Calculated properties

formula  space group  case  theory  remark  result
thermal ALD Ru on Ru(10-11), pulse sequence Ru(Cp)2 → H2O  -  doses: 10 Pa for 2 s then 100 Pa for 10 s, with 5 s purges  a mean-field microkinetic model on r2SCAN+rVV10//rev-vdW-DF2 (worse than guessing on published processes)  this model missed its lab check; the model has no sink for the precursor's carbon, so any that stays limits growth; no growth of Ru, with solid C favoured; that may be false, as this functional puts deposition too far uphill  net areal density of Ru atoms added per cycle at 100 °C 0.00 atoms/nm²; net areal density of Ru atoms added per cycle at 200 °C 0.00 atoms/nm²; net areal density of Ru atoms added per cycle at 300 °C 0.00 atoms/nm²
SiO2(101) (α-cristobalite, 4.9 single silanols/nm²)  -  reaction O-InMe2* + glycol → O-InMe(OCH2CH2OH)* + CH4 (co-reactant's ligand exchange; following O-H* + InMe3 → O-InMe2* + CH4; the grafted In is bonded to one O and one OH of the surface), computational cell spanning 1.63 nm^2  r2SCAN+rVV10  not checked against measurements; includes a rearrangement of the surface  reactant Ead (negative for exothermic adsorption) -1.20 eV
V_O near the orthorhombic HfO2(100)/amorphous Al2O3 interface  -  2.1 Å into the orthorhombic HfO2 from interface 2, at a site bonded to 3 Hf, Fermi level at the VBM of orthorhombic HfO2, against O2 molecules  HSE  one site in one model; not checked against measurements  ΔHf (q = +2) -1.29 eV; ΔHf (q = +1) 2.35 eV; ΔHf (q = 0) 6.29 eV; ΔHf (q = -1) 11.68 eV; ΔHf (q = -2) 16.81 eV
reaction Ti(CH2)* → Ti* + CH2* on Si/Ti-terminated C54-TiSi2(131) (axes a < b < c)  -  -  RPBE//rev-vdW-DF2  this method puts whole depositions too far uphill  ΔE of reaction with adsorbates at infinite separation -0.06 eV
Pca2₁ ZrO2:C (3.12% anion-site substitution, 3.12% of O sites vacant for charge compensation)  -  cell and ions relaxed to zero stress, Zr32C2O60 cell, single-domain state, 1 along the long axis, 3 along P measured from the fluorite phase  HSE  not checked against measurements  piezo coefficient d33 -0.3 pm/V; piezo coefficient d31 -2.0 pm/V; piezo coefficient d32 -2.2 pm/V; piezo coefficient d15 -1.4 pm/V; piezo coefficient d24 10.9 pm/V; effective piezoelectric coefficient d33,f of a clamped film along c -1.52 pm/V
bilayer of PtSSe (S-Pt-Se from the bottom) on PtSSe (Se-Pt-S from the bottom) in AcB CaB stacking  -  stacking sequence read from the bottom up, capital letters denote anions  rev-vdW-DF2  not checked against measurements  potential step ΔV (upper minus lower vacuum) -99.5 mV; interlayer shear mode of rigid layers 19.5 cm⁻¹; rigid-layer LBM frequency 30.2 cm⁻¹; site-averaged interlayer electrostatic potential difference φ_upper − φ_lower -88.5 mV
single Hf adatom at a close-packed step of Cu(100)  -  -  r2SCAN+rVV10  this method missed its lab check on barriers; the adatom is metastable, as it's lower once it enters or rearranges the surface  Ed on the upper terrace (hop mechanism) 0.594 eV; migration barrier along the step bottom, by hopping 0.347 eV; activation energy for hopping down over the step edge, starting at the upper edge 1.367 eV; Ehrlich–Schwöbel barrier via hopping (saddle-point energy at the step minus that on the terrace) 1.019 eV; activation energy for step descent via the exchange mechanism, starting at the upper edge 0.258 eV; ESB for descent by exchange (descent transition state relative to terrace transition state) -0.091 eV
fluorinated MgO(111) with 13.1 bridging F per nm² and 8.7 adsorbed HF per nm²  -  in-plane supercell area: 0.92 nm2  r2SCAN+rVV10  a rebuilt layer, which a real surface needn't reach  Ev of the slab's upper half relative to E_vac -6.76 eV; conduction band minimum of the slab's upper half relative to vacuum -1.31 eV
RuAl(110) with 6.0 Cl per nm² on its terrace  -  etch step *RuCl3 + *Cl → RuCl4(g) (the Ru is an adatom, and takes Cl from the terrace), 1.00 nm² cell  r2SCAN+rVV10  r2SCAN+rVV10's magnetism here may be an artefact; the saddle may be that of another motion  transition-state Bader charge of the reacting Al atom 2.17 e; transition-state Bader charge of the reacting Cl atom -0.70 e
monoclinic HfO2  P21/c  N on O's site next to Sr on Hf's site, charge +2, spin 1/2, on the O site with 3 Hf at a mean 2.08 Å, about C1 symmetry, nucleus: Hf with 7 O at 2.02 to 2.24 Å and 1 N at 2.56 Å, 2.56 Å from the atom with the most spin  r2SCAN on HSE06 geometries  -  integrated spin magnetization in the atom's Voronoi volume 0.002 electrons
oxidative addition RhH(CO)3(g) + CH3CH2I(g) → RhH(C2H5)I(CO)3(g)  -  -  ωB97M-V//ωB97X-D3(BJ)  -  Eckart κ(T) for the highest transition state at T = 100 °C 1.2; Eckart κ(T) for the highest transition state at T = 200 °C 1.1; Eckart κ(T) for the highest transition state at T = 300 °C 1.1; Eckart κ(T) for the highest transition state at T = 400 °C 1
La substitutional at the Mo site of freestanding single-layer 2H-MoTe2  -  -  dielectric-dependent range-separated hybrid r2SCAN  such values missed their lab check  (0/−1) thermodynamic transition level above the valence band edge 0.95 eV; (0/−1) thermodynamic transition level below the conduction band edge 0.95 eV; (0/-1) charge transition level relative to the vacuum level -4.45 eV; (−1/−2) thermodynamic transition level above the valence band edge 1.55 eV; (−1/−2) thermodynamic transition level below the conduction band edge 0.36 eV; (-1/-2) charge transition level relative to the vacuum level -3.85 eV